crystal	case	functional	remark	formation energy E_f [eV]
huntite-type YbAl3B4O12	neutral vacancy on the B sublattice (V_B) (site 1 of 2), 40-atom supercell, elemental reference states	HSE06 hybrid DFT	doubtful: it includes the strain energy of another functional's geometry	12.26